Computed values

PBEsol on HSE06 geometries gives interstitial O next to interstitial O in α-quartz SiO2 (P3221) (charge -1, spin 1/2, about C1 symmetry, nucleus: O with 1 O at 1.31 Å and 1 Si at 2.03 Å, part of the defect and with the most spin) a ¹⁷O Fermi contact term of -21.9 MHz, a ¹⁷O anisotropic HFCC A$_{aniso}$ (A∥ = A$_{iso}$ + 2A_aniso) of -83.5 MHz and a site spin magnetisation (Voronoi-cell integration) of 0.487 electrons.
r2SCAN on HSE06 geometries predicts that the nitrogen interstitial (N$_{i}$) in monoclinic HfO$_2$ (charge +2, spin 1/2, about C1 symmetry, nucleus: O with 1 N at 1.36 Å and 3 Hf at 2.24 to 2.42 Å, 1.36 Å from the atom with the most spin) (remark: in a test radical the isotropic part was over 25% off the all-electron value) has a ¹⁷O Fermi contact term of -22.2 MHz and a ¹⁷O anisotropic HFCC A$_{aniso}$ (A∥ = A$_{iso}$ + 2A_aniso) of -21.7 MHz.
HSE06 predicts that a substitutional arsenic impurity at the aluminum site (As$_{Al}$) in corundum (Al$_2$O$_3$) (charge -3, spin 1/2, about C1 symmetry, nucleus: O with 3 Al at 1.81 to 1.85 Å and 1 As at 1.99 Å, 1.99 Å from the atom with the most spin) (remark: this charge is never the stable one) has a ¹⁷O Fermi contact term of -50.8 MHz, a ¹⁷O anisotropic HFCC A$_{aniso}$ (A∥ = A$_{iso}$ + 2A_aniso) of -10.6 MHz, a ¹⁷O quadrupole coupling constant of -1.58 MHz, a η$_Q$ of 0.27, a site spin magnetisation (Voronoi-cell integration) of 0.072 electrons and an atomic s spin population ρ$_s$ (PAW sphere) of 0.006 electrons.